First-principles data

1. wurtzite Al0.75Sc0.25N with O on 6.25% of the anion sites and compensating vacancies on 2.08% of the cation sites, (0001) film at 0% biaxial strain, one quasi-random Al35Sc12N45O3 cell, uniform polarization reversal through the layered hexagonal structure: LDA switched charge density along c divided by two (P$_s$) 112.7 μC cm⁻²
2. beta-Ga$_2$O$_3$, (Li$_{Ga}$–Vac$_{O}$) defect complex, charge +2, spin 1, on the Ga site with 4 O at a mean 1.84 Å and the O site with 3 Ga at a mean 1.91 Å, about Cs symmetry, nucleus: Ga with 6 O at 1.92 to 2.06 Å, 2.02 Å from the atom with the most spin, mean of 2 alike: PBEsol on HSE06 geometries (remark: the sign means little, as η is near 1) ⁶⁹Ga quadrupolar coupling constant C$_Q$ 10.9 MHz
3. Sn(CH$_3$)$_3$(OH) + H$_2$O → Sn(CH$_3$)$_2$(OH)$_2$ + CH$_4$ (gas-phase protonolysis): transition-state theory with Eckart tunneling on ωB97M-V//ωB97X-D3(BJ) (remark: this method missed its lab check on rates) log10(k$_∞$/cm³ molecule⁻¹ s⁻¹) at 100 °C -31.7, log10(k$_∞$/cm³ molecule⁻¹ s⁻¹) at 200 °C -28.0, log10(k$_∞$/cm³ molecule⁻¹ s⁻¹) at 300 °C -25.5, log10(k$_∞$/cm³ molecule⁻¹ s⁻¹) at 400 °C -23.7
4. surface reaction H$_2$O$_2$(ads) → OOH(ads) + H(ads) on Mo(110) precovered with 2.3 ethylcyclopentadienyl groups per nm², 1.75 nm² surface supercell: r2SCAN+rVV10//rev-vdW-DF2 (remark: the same calculation in rev-vdW-DF2 missed its lab check on clean surfaces' barriers; any barrier to entering the layer is left out; only an estimate, as no saddle converged; the top lies below the separated reactants or products) apparent activation energy relative to the gas-phase reactant -0.71 eV
5. β-Si$_3$N$_4$(0001) slab covered with 6.0 F/nm² and 6.0 NH/nm², etch step (*N)2SiF2 + HF(g) + H2O(g) → (*N)SiF3 + *NH + H2O(g) (HF breaking the Si-N back bond, with H2O as the proton's relay; once the site has reacted with 1 HF; the site also has a dative bond to *NH2), 1.50 nm² supercell: r2SCAN+rVV10 Δμ$_⊥$ per cell (initial surface → TS, outward positive) -0.21 e Å
6. WCl$_5$ on clean monoclinic HfO$_2$(001), undissociated, 0.95 molecules/nm²: RPBE-D3//r2SCAN+rVV10 (remark: not checked against measurements; the surface is metastable, as it has a lower form; at best metastable, as a reacted form is lower in r2SCAN+rVV10) adsorption energy, defined as E(adsorbate/surface) − E(surface) − E(free adsorbate) -2.66 eV
7. loss of one H atom from adsorbed CHOH to the Si/Ti-terminated Ti$_5$Si$_3$(0001) surface, leaving HCO* and H*: rev-vdW-DF2 (remark: this method missed its lab check; the program warned about an electronic state) transition-state energy relative to the adsorbed reactant 0.58 eV
8. ZnO(10$\bar{1}$0) (wurtzite), hydroxylated, with 3.0 terminal OH/nm², 3.0 bridging OH/nm² and 3.0 H$_2$O/nm², Ti atom (in Cl3Ti; bonded to 3 Cl, and to 2 O of the surface) of the adsorbed product of the step O-H* + TiCl4 → O-TiCl3* + HCl, adsorbate coverage of 0.75 per nm²: r2SCAN ΔSCF on r2SCAN+rVV10 geometries (remark: its lab check passed, but had no case like this; its calibration, in a metal, may not carry over; the product may have lower forms; less sure, as electrons probably drifted into a level that the hole pulls down; less sure for a transition metal in a compound) Ti 2p3/2 core ionization energy (relative to the vacuum level of the surface with no adsorbate, calibrated using one experimental peak) 461.80 eV
9. SiF$_3$–OSiH$_3$ + H2O (aqueous Si–O cleavage, SiO$_2$ cluster model), neat H₂O, associative path, 6 added explicit H₂O: B3LYP-D4/C-PCM (remark: this method missed its lab check; rough, as its top isn't a saddle) Gibbs energy change at 25 °C on going from the structure at the foot of the ωB97M-V barrier to the one at its top 24.3 kJ mol⁻¹
10. amorphous InGaZnO4 of low density (4.75 g/cm³), interstitial H (charge 0; as a hydroxyl; nearest metals Ga at 2.4 Å, Zn at 2.6 Å, In at 2.7 Å, Ga at 3.2 Å and Zn at 3.2 Å): HSE06 on r2SCAN geometries (remark: not checked against measurements; a learned potential made the glass; it may ionize in a larger cell) square root of the second central moment of the full EPR spectrum due to In, Ga and H hyperfine interactions 670.6 mT, standard deviation σ of the entire In, Ga and H hyperfine pattern in ESR after removing the nucleus with the largest contribution 31.0 mT, spin PR (fraction of the ~170-atom supercell) 0.019
11. hexagonal GaN in P6$_3$mc, Na_Ga at an a-type edge threading dislocation, Burgers vector 1/3⟨11-20⟩, line along [0001], glide plane (1-100), core structure: 5/7 ring, one defect per 10.4 Å of line: HSE06 on r2SCAN geometries (remark: the same calculation in r2SCAN missed its lab check in Si) dislocation binding energy for a Fermi level 1.6 eV above the valence band maximum, positive if attractive 2.72 eV, dislocation binding energy for a Fermi level 2.8 eV above the valence band maximum, positive if attractive 1.82 eV
12. clean amorphous Al$_2$O$_3$, Si atom (in C4H12NSi; bonded to N and 2 C, and to O of the surface) of reacted SiMe3(NMe2) (split into C4H12NSi (on Al and O) and CH3 (on Al)), adsorbate coverage of 0.90 per nm²: r2SCAN+rVV10 (remark: one small patch, and a learned potential made the glass; other products may be lower) interatomic distance between bonded Si and N atoms 1.79 angstrom, interatomic distance between bonded Si and C atoms 1.85 angstrom, adsorbate–surface Si–O bond length 1.65 angstrom, vertical position with respect to the top non-H surface atom prior to adsorption 1.5 angstrom
13. amorphous In-Ga-Zn oxide (In:Ga:Zn = 10:1:1), O atom (bonded to 3 In and 1 Ga; 3.28 Å from the defect) at an O vacancy (charge +2; the missing O was bonded to 2 In and 1 Zn; nearest metals Zn at 2.2 Å, In at 2.3 Å, In at 2.9 Å, Ga at 3.0 Å and In at 3.6 Å): LAK on r2SCAN geometries (remark: such values missed their lab check; a learned potential made the glass) ¹⁷O QCC (C_Q) 2.34 MHz
14. α-PdCl$_2$(110), reaction Pd* + Cl* + HBr(g) → PdBr* + HCl(g) at a top Pd atom (originally bonded to 4 Cl), surface unit cell of 1.55 nm²: rev-vdW-DF2//r2SCAN+rVV10 (remark: not checked against measurements) reaction energy for uptake of the ligand -0.26 eV
15. gas-phase dissociation MoO2(NH2)(iPr-amd) → MoO2(iPr-amd) + NH2, iPr-amd: N,N'-diisopropylacetamidinato: r2SCAN-D4//ωB97X-D3(BJ) (remark: not checked against measurements) dissociation energy at 0 K 2.80 eV
16. a-GaZnO (Ga:Zn = 1:5), O atom (bonded to 3 Zn; to 4 Zn without the defect; 1.65 Å from the defect) at interstitial H (charge +1; as a hydroxyl; nearest metals Zn at 2.4 Å, Zn at 2.5 Å, Zn at 2.5 Å, Zn at 2.6 Å and Zn at 2.6 Å): HSE06 on r2SCAN geometries (remark: such values missed their lab check; a learned potential made the glass) ¹⁷O QCC (C_Q) 3.81 MHz
17. In-Ga-Zn oxide (amorphous, 5:1:6 metal atomic ratio), hydroxyl's O at an O vacancy holding two H (charge +2): LAK on r2SCAN geometries (remark: such values missed their lab check; a learned potential made the glass; some sites include a lasting rearrangement of the glass) mean absolute ¹⁷O NQCC (C_Q) of 7 oxygen sites 4.73 MHz, lower end of the range of ¹⁷O C_Q magnitudes across 7 sites 3.04 MHz, largest absolute ¹⁷O quadrupole coupling constant C_Q among 7 sites 6.65 MHz, SD (1σ) of abs(C_Q) for ¹⁷O over 7 sites 1.38 MHz
18. a-InZnO (In:Zn = 1:5), O atom (bonded to 1 In and 2 Zn; 2.93 Å from the defect) at interstitial H (charge -1; as H on metal; nearest metals Zn at 1.7 Å, Zn at 1.7 Å, Zn at 2.1 Å, Zn at 2.6 Å and In at 3.1 Å): HSE06 on r2SCAN geometries (remark: such values missed their lab check; a learned potential made the glass; usually not the lowest form at this charge) ¹⁷O QCC (C_Q) 4.39 MHz
19. Pt(CH$_2$CHCH$_2$)* + H* → Pt* + CH$_3$CHCH$_2$* on Pt(111): rev-vdW-DF2 (remark: this method puts whole depositions too far uphill) energy of reaction with all species adsorbed separately 0.50 eV
20. fluorinated ($\bar{1}$11)-oriented slab of monoclinic ZrO$_2$ with 18.0 × 10¹⁴ fluorine atoms per cm², reaction Zr(OCH3)4* → Zr vacancy + Zr(OCH3)4(g) at a top Zr atom (originally bonded to 6 F; already out on the surface, 6.4 Å from its lattice site), rebuilt surface, 1.33 nm² simulation cell: r2SCAN+rVV10 (remark: not checked against measurements; includes a rearrangement of the surface; the surface has many rebuilt forms, and lower ones may exist; the surface is metastable, as it has a lower form) energy required for desorption of the etch product 3.86 eV
21. NiHCl + H$_2$ → NiH$_2$ + HCl (gas-phase protonolysis): CCSD(T)//ωB97X-D3(BJ) (remark: the same calculation in ωB97M-V missed its lab check on transition metals' reaction enthalpies; a large T1 diagnostic; a ground state's spin is unsure) heat of reaction ΔH at 298 K 142.8 kJ mol⁻¹
22. an O vacancy with 2 N in place of 2 O beside it near the interface of orthorhombic Hf0.5Zr0.5O2(100) on amorphous SiO2, 0.7 Å into the orthorhombic Hf0.5Zr0.5O2 from interface 1: r2SCAN (remark: one site in one model; shallow levels aren't counted; involves a charge at which two N have bonded as N2 or its anion; the defect moves or rebonds away from this site; includes a wider rearrangement of the stack; its depth differs with its charge) preferred charge state with E$_F$ at the top of the valence band of orthorhombic Hf$_{0.5}$Zr$_{0.5}$O$_2$ 6 e, favored charge state at E$_F$ = E$_C$ of orthorhombic Hf$_{0.5}$Zr$_{0.5}$O$_2$ 0.00 e
23. O$_3$ on NH$_2$-functionalized α-cristobalite SiO$_2$(101) (4.9 NH$_2$ per nm²), coverage 0.61 per nm², reacted: split into NOH2 (with NH2 from the surface, unbound) and O2 (on Si), 1 O-O bond opened: rev-vdW-DF2//r2SCAN+rVV10 (remark: not checked against measurements; the surface is metastable, as it has a lower form; other products may be lower) adsorption energy of the reacted state relative to the gas-phase molecule (negative if exothermic) -1.19 eV
24. bare Al(111), ordered monolayer of the phosphonic acid C12H11O3P (R-PO(OH)2 → RPO3H* + ½ H2, R = biphenyl-4-yl), 4.84 molecules per nm², 2 per cell: optB88-vdW on rev-vdW-DF2 geometries (remark: not checked against measurements; a thicker slab binds a little more weakly) ΔE$_{rxn}$ per molecule (vs uncoated surface + gas, negative if favourable) -3.42 eV
25. Al(CH3CH(CH2)CH3)Cl2 adsorbed on Al-terminated Ni2Al3(10-11): r2SCAN+rVV10//rev-vdW-DF2 (remark: the same calculation in rev-vdW-DF2 missed its lab check) energy of adsorption (negative = exothermic) -2.60 eV, formation energy referenced to solid Al and gas-phase CH$_4$, HCl and H$_2$ -1.96 eV
26. 4H-CSi, defect pair of a Si-on-C antisite defect and a vanadium substitutional on Si, 4H, charge +2, S=1/2, C_h and Si_h sites, nearly Cs-symmetric: DD-PBE0 on HSE06 geometries total carbon spin population 0.11 electrons, total silicon spin population 0.06 electrons, total vanadium spin population 0.83 electrons
27. tetragonal GeO$_2$, (As$_{Ge}$–As$_{Ge}$) defect complex, charge +1, spin 1/2, about C2v symmetry, nucleus: O with 1 As at 1.88 Å and 2 Ge at 1.88 to 1.93 Å, 1.88 Å from the atom with the most spin, mean of 2 alike: HSE06 (remark: this charge is never the stable one) smallest-magnitude principal value of the ¹⁷O hyperfine tensor -72.0 MHz, oxygen-17 hyperfine interaction tensor eigenvalue with the middle absolute value -72.4 MHz, ¹⁷O principal hyperfine coupling constant (largest in magnitude) -115 MHz, A$_{iso}$^core(¹⁷O) 10.2 MHz
28. InAlP2 (P-4m2) with Ge on 12.5% of the In sites (1.4×10²¹ cm⁻³), ordered alloy, periodic array of neutral dopants, at the undoped r2SCAN lattice, no spin-orbit coupling: LAK on r2SCAN geometries (remark: not checked against measurements; one dopant per cell can't show mixed charge states) number of free carriers each dopant contributes to the host bands 0.00
29. clean NiAl(110), ordered monolayer of the sulfonic acid C12H26O3S (R-SO3H → RSO3* + ½ H2, R = dodecyl), surface density 3.46 molecules per nm², 2 in each cell: BEEF-vdW on rev-vdW-DF2 geometries (remark: this kind of calculation missed its lab check; such changes were mostly too negative) coating-induced work function change -0.59 eV
30. W-doped Σ9 (221)[1$\bar{1}$0] symmetric tilt grain boundary of fcc Ir, most favorable segregation site, 1 solute per 0.89 nm²: r2SCAN smallest W-Ir spacing around the W solute 2.63 angstrom, W solute charge from Bader analysis 1.39 e, Voronoi volume of the W solute 14.0 Å^3
31. Te on S's site beside a vacancy of S in the same plane in free-standing monolayer 2H-WS2: HSE06 thermodynamically stable charge state with the Fermi level at mid-gap 0.00 e, highest stable charge state 0.00 e, most negative stable charge state -1 e
32. tetragonal HfO$_4$Si in I4$_1$/amd, (F$_{O}$–Ti$_{Hf}$) defect complex, charge +1, atom: Hf with 7 O at 2.04 to 2.33 Å and 1 F at 2.22 Å, 2.2 Å from the defect: r2SCAN net Bader charge on Hf in the ground state 2.74 e, shift in the QTAIM atomic charge of Hf from its value in the defect-free crystal 0.00 e